crystal, space group, theory, highest polar longitudinal frequency [cm-1]
Ca3IrO6, P21/c, r2SCAN and PBEsol+U, 692